Computed values

Q: What does DFT-r2SCAN give for a (10-10) slab of Sr2PtIn6 (P-3m1) (11.4 Å thick film)?
A: The average nearest-neighbor distance is 2.928 angstrom, the z_max − z_min of the slab's atomic positions is 9.504 angstrom and the smallest interatomic separation is 2.750 angstrom.